## individual palladium adatom on the surface of monolayer 1T-PtSe₂
transition-state theory on HSE06//r2SCAN+rVV10 with r2SCAN+rVV10's prefactor results
remark: the same calculation in r2SCAN+rVV10 missed its lab check on barriers
surface-diffusion hop rate per path, lowest-barrier direction, 25 °C: 6.5e+09 s⁻¹
surface-diffusion hop rate per path, lowest-barrier direction, 100 °C: 2e+10 s⁻¹
surface-diffusion hop rate per path, lowest-barrier direction, 250 °C: 6.9e+10 s⁻¹

## α-gallium(III) nitride, defect pair of a lithium-for-gallium substitution and an interstitial fluorine atom, charge -2, spin 1/2, about Cs symmetry
PBEsol on HSE06 geometries results
total spin population on the F atoms: 0.11 electrons
total spin population on the Ga atoms: 0.00 electrons
total spin population on the Li atoms: 0.00 electrons
total spin population on the N atoms: 0.89 electrons

## ordered Ga₀.₁₂₅Al₀.₈₇₅N [Cm], gold-for-aluminum substitution, an ordered alloy, on the 2a site with 4 N neighbours at a mean 1.90 Å
r2SCAN results
remark: the spin is unsure
unpaired-electron count n_unp at a net charge of +2: 2
unpaired-electron count n_unp at a net charge of +1: 3
unpaired-electron count n_unp at a net charge of 0: 2
unpaired-electron count n_unp at a net charge of -1: 1
unpaired-electron count n_unp at a net charge of -2: 0.0
μ_Au in the PAW sphere at defect charge state q = +2: 0.48 Bohr magnetons

## gallium zinc oxide (amorphous, 1 Ga per 5 Zn), O atom (bonded to 1 Ga and 2 Zn at 1.83 to 1.98 Å) (the higher in coupling of 2 such), defect-free, quenched sample 5
r2SCAN results
remark: such values missed their lab check; a learned potential made the glass; the sign means little, as η is near 1
¹⁷O NMR quadrupolar coupling parameter C_Q: 4.39 MHz
electric-field-gradient (EFG) asymmetry η: 0.91

## amorphous InGaZnO_x (In/Ga/Zn molar ratio 3/2/1), Zn atom (with a share of the trapped electrons; neighbours O at 1.97, 1.99 and 2.21 Å; nearest metal Ga at 2.34 Å; 2.04 Å from the defect) at an O vacancy (charge 0; the missing O was bonded to 1 In, 1 Ga and 2 Zn; nearest metals Ga at 1.7 Å, Zn at 2.0 Å, In at 2.4 Å, Zn at 2.5 Å and Ga at 3.2 Å)
r2SCAN results
remark: such values missed their lab check; a learned potential made the glass
C_Q (e²qQ/h) of ⁶⁷Zn: 27.1 MHz
electric-field-gradient (EFG) asymmetry η: 0.52

## reaction Ru(acac)3* → Ru(CH₃C(O)CHC(CH₂)O)(acac)2* + H* on Ru(0001) precovered with 5.0 CH₃ per nm², 1.59 nm² cell, acac: acetylacetonate
RPBE//rev-vdW-DF2 results
transition-state energy relative to that on the clean surface, both referenced to the gas phase: 2.18 eV

## ordered Hf₀.₅Zr₀.₅O₂ [Pc], defect pair of a nitrogen-for-oxygen substitution and an yttrium-for-hafnium substitution, an ordered alloy, in its lowest form at each charge
HSE06 results
remark: the supercell may bias an open shell's anisotropy; not checked against measurements
P_min (q = +3, EF at VBM), lowest principal value of the elastic dipole tensor Pij (P > 0 for expansion): 14.6 eV
middle of the three eigenvalues of the elastic dipole P, charge state q = +3, Fermi level pinned at the VBM, P > 0 for expansion: 20.2 eV
largest eigenvalue of the defect force-dipole tensor at charge +3, with the Fermi level at the valence band edge (positive when the defect expands the lattice): 24.4 eV

## tungsten (W) [Pm-3n], Br at a vacancy trap site, the lowest of the inequivalent W sites, Br next to 10 W, including the vacancy's formation, Br taken from HBr with release of H2
r2SCAN results
remark: not checked against measurements
solution energy without ZPE correction: 5.68 eV
heat of solution with zero-point correction: 5.69 eV

## elementary step Ir(acac)(CO)₂* → Ir(acac)(CO)* + CO* on the iridium (211) surface predosed with 2.2 B per nm², 1.82 nm² cell, acac: acetylacetonate
harmonic transition-state theory on r2SCAN+rVV10//rev-vdW-DF2 results
remark: the same calculation in rev-vdW-DF2 missed its lab check on clean surfaces' barriers; may be too fast, as any rise to the separated fragments isn't counted
decadic logarithm of the forward rate coefficient in s⁻¹ at 200 °C: 11.6
decadic logarithm of the forward rate coefficient in s⁻¹ at 300 °C: 11.8
decadic logarithm of the forward rate coefficient in s⁻¹ at 400 °C: 12.0
log10 of the reactive sticking coefficient at 300 °C: 0.0

## H–Ge(100)(2×1) with one Ge–H bond per dimer atom, band of the rock of CH2 bonded to C and N (mixed with the rock of CH3 bonded to C; one mode per cell) at the reacting site after the step Ge-H* + Hf(NEtMe)4 → Ge-NEtMe* + HfH(NEtMe)3, 1.3 nm² cell
r2SCAN+rVV10 results
remark: the product may have lower forms
harmonic vibrational frequency: 802 1/cm
harmonic freq. (deuterated, H → D): 594 1/cm

## surface reaction CH₃CCH₂N(CH₃)CH₃_ads → N(CH₃)₂_ads + CH₃CCH₂_ads on NiAl(100), Al termination
rev-vdW-DF2 results
remark: this method missed its lab check
activation barrier relative to the adsorbed reactant: 0.77 eV

## Ge dangling bond back-bonded to three Ge atoms near the GeO₂/Ge(110) interface, 0.7 Å into the Ge from interface 2
HSE06 results
remark: one site in one model; shallow levels aren't counted
stable charge state at the Ge VBM: 0.00 e
equilibrium defect charge for the Fermi level at EC of Ge: -1 e

## Ruddlesden-Popper Sr₄Ti₃O₁₀ supercell (2 f.u.) in which Ba replaces 4 of the Sr atoms, lowest arrangement found, stress-free, space group I4/mmm, the ideal Ruddlesden-Popper cell's axes a ≤ b
LDA results
remark: not checked against measurements
a: 3.906 angstrom
cell length b: 3.906 angstrom
cell parameter along the c axis: 28.058 angstrom
volume per formula unit: 214.02 Å^3
mean octahedron–anion–octahedron bond angle: 179.6 deg

## the reaction CH3O* → HCHO* + H* on Rh(100)
RPBE//rev-vdW-DF2 results
remark: not checked against measurements
ΔE of reaction with adsorbates at infinite separation: -0.09 eV

## ordered Mg₀.₁₂₅Zn₀.₈₇₅Se [F-43m], interstitial titanium atom, an ordered alloy
r2SCAN with HSE06 band edges results
remark: a lower state may be missing; less sure for a partly filled d or f shell; a charge may not be stable; an unsure finite-size correction; the host's gap may be too narrow
(+4/+3) thermodynamic transition level above the valence band edge: 0.24 eV
(+4/+3) thermodynamic transition level below the conduction band edge: 2.25 eV

## ferroelectric Pca2_1 ZrO₂(111) film sandwiched between Ru(0001) electrodes under short-circuit conditions, 6 cation planes thick, hcp Ru strained to fit the film, abrupt single-domain model, polarization counted from cubic fluorite, with 1/2 N added for each outermost cation at its top interface, polarized away from the top interface, at the interface that the polarization points toward
r2SCAN+rVV10 results
remark: not checked against measurements
vertical distance between the outermost film cations and the electrode's surface plane: 2.81 angstrom
Δz_buckling (first electrode layer): 0.16 angstrom
electrode Bader charge (half nearest the interface): -0.64 e/nm²
average Bader charge per O atom in the film's outermost O layer: -1.28 e
max. height of film O above the film's terminating cation layer: 0.80 angstrom

## Si(100)-(2×1), with one H on each dimer atom, band of the antisymmetric C-H stretch of CH3 bonded to C (2 modes per cell) at the reacting site after the step Si-H* + Si(nPr)Cl3 → Si-Si(nPr)Cl2* + HCl, 1.2 nm² cell
PBEsol results
remark: not checked against measurements; the product may have lower forms
IIR per cell (E ⊥ surface): 11 km/mol

## bare InP(110), etch step PF3(g) → F (on 1 In) + PF2 (on 1 P) (PF3 breaking its P-F bond), 1.47 nm² cell
RPBE//r2SCAN+rVV10 results
remark: not checked against measurements
adsorption energy of the reactant in the initial state, negative when bound: 0.11 eV
reaction energy relative to the separated reactants: 0.40 eV

## K-substituted m-phase HfO₂ (P21/c) with a K cation fraction of 6.25% and a compensating O-vacancy fraction of 4.69%, stress-free, one quasi-random Hf30K2O61 cell
HSE06 on r2SCAN+rVV10 geometries results
remark: not checked against measurements
calculated band-gap energy (counting any defect levels): 5.27 eV

## free-standing fluorite (Fm-3m) CeO₂(111) slab with 6 cation layers, 1×2 cell, bare, doped with 1 Zr for Ce per 102 Å² cell, dopants in the middle layers
one-shot HSE06 on r2SCAN+rVV10 orbitals and geometries results
remark: not checked against measurements; the k-mesh can miss a band edge
average ionization potential of the two surfaces: 7.14 eV

## amorphous InGaZnO_x (In/Ga/Zn molar ratio 1/3/6), O atom (bonded to 1 Ga and 3 Zn; 3.70 Å from the defect) at an O vacancy (charge 0; the missing O was bonded to 1 Ga and 3 Zn; nearest metals Zn at 1.5 Å, Ga at 2.2 Å, Zn at 2.4 Å, Zn at 2.6 Å and Ga at 3.1 Å)
LAK on r2SCAN geometries results
remark: such values missed their lab check; a learned potential made the glass; it may ionize in a larger cell
¹⁷O NMR quadrupolar coupling parameter C_Q: 2.82 MHz

## amorphous In-Ga-Zn oxide (In:Ga:Zn = 2:1:3), O atom (bonded to 2 In and 2 Zn; 2.97 Å from the defect) at an O vacancy (charge 0; the missing O was bonded to 1 In, 1 Ga and 1 Zn; nearest metals Ga at 1.7 Å, Zn at 1.7 Å, In at 2.2 Å, In at 3.0 Å and Zn at 3.3 Å)
HSE06 on r2SCAN geometries results
remark: such values missed their lab check; a learned potential made the glass
¹⁷O NMR quadrupolar coupling parameter C_Q: 3.07 MHz

## Cl-decorated V_O near the interface between SiO₂ and the polar GaN surfaces, 0.7 Å into the amorphous SiO2 from interface 1, the Ga face, (0001), of GaN against SiO2
HSE06 results
remark: one site in one model; includes a wider rearrangement of the stack; this method missed its lab check
(+1/-1) charge transition level above the VBM of GaN: 2.78 eV

## Pb-doped 3C-SiC (F-43m, 7.6×10²⁰ cm⁻³, 1.56% of Si sites substituted), periodic array of neutral dopants, at the undoped r2SCAN lattice, site symmetry -43m
r2SCAN results
remark: not checked against measurements
mean radius R1 of the first coordination shell of Pb: 2.144 angstrom
off-centre displacement of lead: 0.00 angstrom
mean nearest-neighbour distance at the substitution site in the pristine host: 1.887 angstrom

## reactant complex of the gas-phase protolysis TaH3Cp2 + HCOOH → TaH3(HCOO)Cp + CpH, singlet
PBE0-D3(BJ)//ωB97X-D3(BJ) results
remark: not checked against measurements
enthalpy minus the summed enthalpies of the isolated reactants, all at 298 K: -41.0 kJ mol⁻¹

## reaction Mo(CH2CHCH2)Cp(CO)2* + O* → Mo(CH2CHCH2)(CO)2* + cyclo[CH(O)CHCHCHCH]* on Mo(321)
harmonic transition-state theory on RPBE//rev-vdW-DF2 results
remark: an adsorbate's ring lies on the surface, and has nearly left its metal; the barrier may be far too high, as the path may not begin at the reactant's lowest pose; only an estimate, as no saddle converged
log10 of the forward rate coefficient in s⁻¹ per surface site at 200 °C, for unit coverages of the reactants: -14.1
log10 of the forward rate coefficient in s⁻¹ per surface site at 300 °C, for unit coverages of the reactants: -9.4
log10 of the forward rate coefficient in s⁻¹ per surface site at 400 °C, for unit coverages of the reactants: -6.1

## bixbyite indium(III) oxide, diffusion of the Sc_{In}-v_{In} complex, path: the lowest for long-range travel, charge -3
PBEsol results
remark: a rival form or path lies close; not checked against measurements
lowest principal value of the migration dipole tensor, P_saddle − ⟨P_ground⟩ with the ground state averaged over its orientations (positive when it dilates the lattice): -3.8 eV
intermediate principal component of the activation elastic dipole, saddle point minus orientation-averaged ground state (positive if it expands the crystal): 0.6 eV
largest principal value of the saddle-point elastic dipole tensor relative to the orientationally averaged ground-state dipole tensor (positive for lattice expansion): 8.0 eV

## gaseous GeBr3I, name: tribromoiodogermane
binary-encounter-Bethe (BEB) theory on G0W0 levels//ωB97X-D3(BJ) results
remark: not checked against measurements
electron impact energy at maximum σ_ion: 58 eV

## β-Ga2O3 [C2/m], Li on Ga's site next to Si on Ga's site, charge 0, at a 4-fold site of Ga, C1 symmetry, local vibrational mode: the 2nd highest of 3, mainly a stretch of O-Si
r2SCAN results
remark: its lab check passed, but had no case like this
harmonic frequency: 860 1/cm
wavenumber ν̃ in the harmonic approximation (Si-30 replacing Si-28 on the defect's Si site): 851 1/cm
harmonic wavenumber after ¹⁶O → ¹⁸O isotopic substitution of one oxygen atom 1.66 Å from the defect's silicon: 845 1/cm

## fluorinated monoclinic HfO2(-111), with 18.3 F per nm², surface Hf atom (bonded to 3 O, 4 F and H; 2.2 Å below the adsorbate-free surface's top heavy atom) beside intact adsorbed trisilylamine, coverage 0.76 per nm²
PBEsol ΔSCF on r2SCAN+rVV10 geometries results
remark: its lab check passed, but had no case like this; the surface is metastable, as it has a lower form; its calibration, in a metal, may not carry over; a bond of the surface opens; less sure, as electrons probably drifted into a level that the hole pulls down; less sure for a transition metal in a compound
Hf 4f7/2 core ionization energy (relative to the vacuum level of the surface with no adsorbate, calibrated using one experimental peak): 24.04 eV

## diffusive transport of copper along the Rh(111)/TiN(111) coincidence interface (TiN terminated by Ti), matched at 16:13 surface cells, rotated by 13.9°, TiN strained by -0.4% and -0.4%
PBEsol results
remark: the same calculation in r2SCAN missed its lab check; an idealized interface
energy of Cu in the substitutional position above its ground-state configuration there: 0.00 eV

## step SiH₂Cl₂* → SiH₂Cl* + Cl* on Cp-precovered NiSi(111) (Ni/Si termination, 1.9 Cp nm⁻²), 1.54 nm² cell
harmonic transition-state theory on rev-vdW-DF2 results
remark: this method missed its lab check on clean surfaces' barriers; getting through the layer probably has a higher barrier; only an estimate, as no saddle converged
log10 of the reverse rate coefficient in s⁻¹ per surface site at 300 °C, for unit coverages of the reacting species: -1.1
log10(reaction probability per collision from the gas) at 300 °C, site blocking by the layer ignored: -0.7